interfacial Ru in the Ir(111)/N-TiN(111) coincidence interface (N-terminated TiN) (area per solute 1.02 nm², supercell with 16:13 surface cells, rotation angle 13.9°, in-plane strains in TiN of 0.8% and 0.8%) was studied in DFT-PBEsol (remark: the same calculation in r2SCAN missed its lab check; an idealized interface, with no sites tried inside the TiN), where its change in ideal work of separation per segregant atom, Rice-Wang thermodynamic model, segregant on the Ir fracture surface (negative if embrittling) equals -0.84 eV. Within DFT-HSE06, the Al_Si–Mg_Si complex in beta-silicon nitride (charge 0, spin 1/2, about C1 symmetry, nucleus: N with 2 Si at 1.65 to 1.66 Å and 1 Mg at 1.91 Å, 3.11 Å from the atom with the most spin) is found to have a ¹⁴N isotropic hyperfine coupling constant of 1.82 MHz, an axial part b of the ¹⁴N hyperfine interaction (A∥ = a_iso + 2b) of 1.97 MHz, an e²Qq/h (¹⁴N) of 1.30 MHz, an electric field gradient asymmetry parameter of 0.40, a Voronoi atomic spin population ρ of 0.036 electrons and a s contribution to the site's PAW-sphere spin magnetisation of 0.001 electrons. Si-site Re impurity at the 90-degree Shockley partial dislocation in silicon [Fd-3m] (Burgers vector 1/6⟨112⟩, line along ⟨110⟩, glide plane (111), core structure: glide set, with the double-period reconstruction, one defect per 15.4 Å of line) was studied in HSE06 on r2SCAN geometries (remark: not checked against measurements), where its equilibrium charge state q at the dislocation core for E_F = E_VBM + E_g/2 equals -1 e, its ground-state charge of the defect in bulk material away from the dislocation, E_F at the middle of the band gap equals -1 e, its charge transition level ε(0/-1) at the dislocation core, relative to the bulk VBM equals 0.33 eV and its 0/-1 charge-state transition energy in the bulk crystal, away from the dislocation, referenced to the bulk valence band edge equals 0.48 eV. diffusion of Mo along the Rh(111)–α-quartz SiO2(0001) coincidence boundary, SiO2 being O-terminated (domain-matched at 13:4 surface unit cells, 13.9° twist, SiO2 carrying strains of -1.5% and -1.5%) was studied in RPBE (remark: the same calculation in r2SCAN missed its lab check; an idealized interface; metastable, as the host can rebuild around the defect; not relaxed in its magnetic state), where its migration activation energy E_m of interstitial(cy) Mo parallel to [-101] equals 2.04 eV and its migration activation energy E_m of interstitial(cy) Mo parallel to [1-21] equals 2.04 eV. The Al_Ge–N_O complex in α-quartz germanium dioxide [P3121] (charge 0, spin 1, about C1 symmetry, nucleus: Ge with 3 O at 1.73 Å and 1 N at 1.88 Å, 1.88 Å from the atom with the most spin) was studied in DFT-HSE06 (remark: the isotropic part lacks core polarization), where its smallest-magnitude principal value of the ⁷³Ge hyperfine tensor equals 13.5 MHz, its principal HFCC A(⁷³Ge), intermediate in magnitude equals 13.8 MHz and its ⁷³Ge principal hyperfine coupling constant (largest in magnitude) equals 15.2 MHz. One impact of a neutral 50 eV Ar atom on hydroxylated m-HfO2(-111) (2.3 terminal + 2.3 bridging OH nm⁻²) after 3.1 nm⁻² OH → Cl exchanges (incident normal to the surface, aimed at a point 0.1 Å from the highest Hf atom, on a line 1.87 Å from O at the top and 0.10 Å from Hf 1.0 Å under the top, slab at 0 K, depths below the host's highest atom, with negative values above it) was studied in r2SCAN molecular dynamics (remark: the pseudopotentials make the closest collision's repulsion too high; the total energy wasn't well conserved; one trajectory, not a mean), where its kinetic energy of the substrate at t = 416.9 fs equals 8.51 eV. Ca at the Σ5 (001) twist grain boundary in bcc Mo (one solute per 0.99 nm² of boundary area) was studied in DFT-r2SCAN (remark: not checked against measurements), where its segregation energy to the free surface, referenced to a substitutional solute in bulk Mo, without solute migration to another surface site after cleavage (negative favours segregation) equals -3.97 eV. gaseous CrO2Cl2 (name: dichlorodioxochromium) was studied in binary-encounter-Bethe (BEB) theory on G0W0 levels//ωB97X-D3(BJ) (remark: not checked against measurements), where its 200 eV total electron ionisation (EI) cross-section equals 10.2 Å², its 500 eV total electron ionisation (EI) cross-section equals 6.24 Å² and its 1000 eV total electron ionisation (EI) cross-section equals 3.86 Å². The reaction O(surface) + 2 HF(g) → 2 F(surface) + H2O(g) on α-quartz SiO2(0001), F coverage 9.7 nm⁻², following replacement of 4.2 O nm⁻² with 2 F per replaced O (periodic surface cell, 1.44 nm² in area) was studied in HSE06//r2SCAN+rVV10 (remark: not checked against measurements), where its integral reaction energy at this coverage, averaged from zero coverage equals -0.71 eV and its mean energy of reaction for raising the coverage from 2.8 per nm² to this value equals -0.76 eV. An O atom (bonded to 4 In; 3.33 Å from the defect) at an O vacancy holding one H (charge +1; as H on metal; the missing O was bonded to 3 In and 1 Ga; nearest metals Ga at 1.8 Å, In at 2.2 Å, In at 2.5 Å, In at 2.8 Å and In at 3.6 Å) in non-crystalline In–Ga–Zn oxide with [In]:[Ga]:[Zn] = 10:1:1 was studied in LAK on r2SCAN geometries (remark: such values missed their lab check; a learned potential made the glass; the structure isn't a minimum in HSE06), where its ¹⁷O quadrupole coupling C_Q (eQV_zz/h) equals -0.67 MHz. Within TASK on r2SCAN geometries, heavily silicon-doped GaSb (F-43m, 1.1×10²¹ dopant atoms/cm³ on 6.25% of the antimony sites) (neutral dopants in a periodic supercell, lattice constants fixed at the undoped r2SCAN+rVV10 values, without SOC) (remark: the same calculation in HSE06 missed its lab check) is found to have a computed bandgap shift upon doping, measured between the host-like band edges of 0.021 eV. an N dangling bond (backed by two Si) with added H near the interface of Si3N4 on Si(001) (3.1 Å into the amorphous Si3N4 from interface 1) was studied in DFT-HSE06 (remark: one site in one model; a lower structure may be missing; not checked against measurements), where its ΔE_rxn for passivation (ref. molecular H2, E_F at Si midgap, neg. = exothermic) equals -1.57 eV. Within DFT-r2SCAN, an O atom (of a hydroxyl; neighbours Zn at 2.04 Å (which has 4 O), In at 2.16 Å (6 O), Zn at 2.20 Å (5 O); H at 0.974 Å; 0.97 Å from the defect) at interstitial H (charge +1; as a hydroxyl; nearest metals Zn at 2.4 Å, Zn at 2.5 Å, Zn at 2.5 Å, In at 2.6 Å and Zn at 2.6 Å) in amorphous indium-zinc oxide (1:2 In:Zn) (remark: not checked against measurements; a learned potential made the glass; without the cell's charged background, about 0.2 eV higher per unit of positive charge; with the core hole its sign may differ) is found to have a ΔE_B(O 1s, initial state) with respect to the pristine-film O average of 1.36 eV and a defect-induced initial-state shift in the O 1s binding energy of the same atom of 1.67 eV. Within RPBE//r2SCAN+rVV10, the reaction 2 N(surface) + 3/2 O2(g) → 3 O(surface) + N2(g) on initially bare GaN(10-10), after replacing 2 N by 3 O at 3.0 places per nm² (periodic surface cell, 0.99 nm² in area) (remark: not checked against measurements) is found to have an integral reaction energy at this coverage, averaged from zero coverage of -8.13 eV. An O atom (bonded to 2 Ga and 1 Zn at 1.81 to 2.05 Å) in non-crystalline In–Ga–Zn oxide with [In]:[Ga]:[Zn] = 2:1:3 (defect-free quenched configuration #5) was studied in r2SCAN with semicore states (remark: such values missed their lab check; a learned potential made the glass), where its ¹⁷O quadrupole coupling C_Q (eQV_zz/h) equals 4.53 MHz. A freestanding NW (wire axis ∥ [0001], D = 0.87 nm) of tantalum disilicide [P6222] (27 atoms per unit cell, composition Ta9Si18, T = 300 K, transport along the wire axis) was studied in RPBE on rescaled r2SCAN geometries (remark: not checked against measurements; partly reconstructed from the ideal cut), where its ballistic electrical conductance for a chemical potential shift of -0.2 eV equals 1.72 G₀, its ballistic electrical conductance for a chemical potential shift of -0.1 eV equals 1.99 G₀, its ballistic electrical conductance for a chemical potential shift of +0.1 eV equals 1.38 G₀ and its ballistic electrical conductance for a chemical potential shift of +0.2 eV equals 1.54 G₀. Hf(NMe2)4 adsorbed on bare TaC(100) (coverage 0.78 per nm², intact) was studied in r2SCAN+rVV10, where its adsorbate net charge from Bader analysis equals -0.21 e and its adsorbate-induced work function change equals -0.81 eV. The Ga_Hf–Si_Hf complex in HZO [Pc] (polar orthorhombic phase, Hf and Zr in alternate (001) planes, charge 0, spin 1/2, about C1 symmetry, nucleus: O with 1 Si at 1.91 Å, 1 Hf at 2.10 Å, 1 O at 2.17 Å and 1 Zr at 2.23 Å, 2.17 Å from the atom with the most spin) was studied in r2SCAN on HSE06 geometries (remark: a lower, rearranged state exists; in a test radical the isotropic part was over 25% off the all-electron value), where its isotropic hyperfine parameter a for ¹⁷O equals -73.3 MHz and its anisotropic part b of the ¹⁷O hyperfine interaction (A∥ = a_iso + 2b) equals -47.6 MHz. An ordered monolayer of the thiol C11H24S (R-SH → RS* + ½ H2, R = undecyl) on bare Al(111) surface was studied in r2SCAN+rVV10 on rev-vdW-DF2 geometries (remark: this kind of calculation missed its lab check), where its energetically most favorable coverage on a per-molecule basis (out of 3.63, 4.15 and 4.84) equals 3.63 molecules/nm². Within DFT (LDA), rutile TiO2 with 2 Nd for Ti and 1 O vacancy in 8 formula units (lowest arrangement found, stress-free, space group P1, the ideal rutile cell's axes a ≤ b) (remark: the same calculation in r2SCAN+rVV10 missed its lab check; the rutile cell is partly reconstructed; undoped rutile TiO2 comes out much too soft) is found to have a soft-mode frequency along the b axis of 326 1/cm and a soft-mode fraction of the ionic dielectric constant along b of 0.13. polar orthorhombic (Pca21) Hf0.5Zr0.5O2 with Mg on 6.25% of the cation sites and W on 6.25% of the cation sites (stress-free, one quasi-random Hf14Zr14Mg2W2O64 cell, lowest unconstrained path found for polarization reversal in 32 formula units) was studied in HSE06 on r2SCAN+rVV10 geometries (remark: not checked against measurements), where its energy barrier to polarisation reversal, ΔE_b equals 26.1 meV per formula unit. A freestanding (112) thin film (t = 1.88 nm) of Al3Hf [I4/mmm] (Al3Ti-type (D0₂₂), 8 atomic layers, at 300 K, current direction [11-1]) was studied in RPBE on rescaled r2SCAN geometries (remark: not checked against measurements), where its Sharvin conductance per unit width with E_F shifted by -0.2 eV equals 9.16 G₀/nm, its Sharvin conductance per unit width with E_F shifted by -0.1 eV equals 8.48 G₀/nm, its Sharvin conductance per unit width with E_F shifted by +0.1 eV equals 8.57 G₀/nm and its Sharvin conductance per unit width with E_F shifted by +0.2 eV equals 7.69 G₀/nm. Within PBEsol at r2SCAN's lattice, the C_Si–O_C complex in 4H-silicon carbide (4H host, defect with charge +1 and Cs point-group symmetry) is found to have an interatomic distance d_C–C from the defect C, averaged over 3 adjacent C atoms of 1.555 angstrom and a mean O–Si distance (defect O to 3 Si neighbours) of 1.840 angstrom. the reactant complex of the gas-phase abstraction Ti(N(CH3)2)2Cl2 + O → Ti(CH3NCH2)(N(CH3)2)Cl2 + OH (triplet electronic state) was studied in ωB97X-D3(BJ), where its relative entropy at 298 K and 1 bar (vs. separated reactants) equals -104.6 J/(mol K), its length of the additional Ti-O bond between the two reactants equals 1.60 angstrom, its MBO(Ti–O) for the additional bond between reactants 1 and 2 equals 2.22, its overall charge on the first reactant's atoms by Hirshfeld (stockholder) partitioning equals 0.40 e and its sum of atomic spin populations over the first reactant equals 1.99. Within ωB97X-D3(BJ), gaseous Pt(CO)3(NMe3) (name: tricarbonyl(trimethylamine)platinum) is found to have a Hirshfeld charge q(Pt) of 0.13 e, a q_Hirshfeld per CO ligand of -0.08 e and a Hirshfeld charge of the N(CH3)3 ligand of 0.11 e. Within HISS, H_O in a-GaZnO (Ga:Zn = 5:1) (Fermi level at the CB minimum, reservoirs ½O2 and ½H2) (remark: a learned potential made the glass; not checked against measurements; at some sites another trap is over 1 eV lower) is found to have a std. dev. of formation energy over sites, q = -1 of 0.44 eV. A free-standing 0.65 nm thick (0001) film of Os [P63/mmc] (3 atomic layers, with 7.7 O atoms/nm² adsorbed in an ordered layer on the top face, 300 K, current along [11-20]) was studied in PBEsol on rescaled r2SCAN geometries (remark: not checked against measurements), where its Sharvin conductance per unit width equals 7.96 G₀/nm, its ballistic Landauer conductance per cross-sectional area G/A equals 0.955 ×10¹⁵ S/m², its area-normalized ballistic conductance relative to bulk equals 0.804, its CRTA conductivity divided by the bulk value at identical τ equals 0.460 and its ballistic conductance relative to the clean film along the same crystal direction equals 0.634. A Ga atom (bonded to 4 O; 3.66 Å from the defect) at an O vacancy holding one H (charge +1; as H on metal; the missing O was bonded to 2 Ga and 1 Zn; nearest metals Ga at 1.6 Å, Zn at 2.6 Å, Ga at 2.7 Å, Ga at 2.9 Å and Ga at 3.1 Å) in non-crystalline In–Ga–Zn oxide with [In]:[Ga]:[Zn] = 1:2:1 was studied in LAK on r2SCAN geometries (remark: such values missed their lab check; a learned potential made the glass), where its ⁷¹Ga C_Q equals -20.9 MHz. Within G0W0@ωB97X-D3(BJ)//ωB97X-D3(BJ), gaseous SnMeEt (name: ethyl(methyl)tin) (remark: not checked against measurements) is found to have an IE of occupied level 8, numbered from the top with degenerate levels merged of 19.9 eV, an IE of occupied level 9, numbered from the top with degenerate levels merged of 21.9 eV and an IE of occupied level 10, numbered from the top with degenerate levels merged of 23.8 eV. A top Fe atom (originally bonded to 5 O) carrying 2 hfac (the surface has 2 H on its O atoms) on bare α-Fe2O3(01-12) (1.35 nm² cell) was studied in r2SCAN+rVV10 (remark: a state may be metastable; crowded by its periodic images), where its Bader charge q of the iron atom equals 1.86 e, its total ligand charge by Bader partitioning equals -1.53 e, its outward displacement of the Fe atom equals 1.15 angstrom, its bond length from the Fe atom to its nearest bonded surface atom equals 1.86 angstrom and its number of remaining Fe–surface bonds equals 3. the third transition state in the aqueous cleavage of the Mo-N bond of MoO2(OH)-NHMoO2OH (a cluster model of the oxidised surface of a nitride of Mo) by H2O2 (keeping its O-O bond) (3 further explicit waters, etchant at 1 mol/L, a path on which the metal first binds the new group; at this point: Mo-N breaks) was studied in B3LYP-D4/C-PCM, where its Mo–N(leaving group) distance equals 3.177 angstrom and its imag. freq. (abs. value) equals 71 1/cm. Within LAK on r2SCAN geometries, AlN (space group P63mc) doped with 1.3×10²¹ cm⁻³ Ga (2.78% of the Al sublattice) (neutral dopants in a periodic supercell, undoped r2SCAN lattice parameters, without SOC) (remark: not checked against measurements) is found to have a change in VBM energy due to doping, with the host atom cores as reference of 0.016 eV, a spectral weight retained by the valence band edge of 99 %, a gallium character of the valence band edge of 1.1 %, an E_C(doped) − E_C(undoped) with the host cores aligned of -0.068 eV, a spectral weight P_Km(k) of the conduction band edge state of 99 % and a CBM weight on Ga of 3.8 %.